First-principles data

formula	space group	method	remark	mixing energy relative to MgAg₂SnTe₄ and MgAg₂SnSe₄ in the I4̄2m structure [meV per atom]
MgAg₂SnTe₂Se₂	Fmm2, orthorhombic	HSE12s	doubtful: it includes the strain energy of another functional's geometry	14.25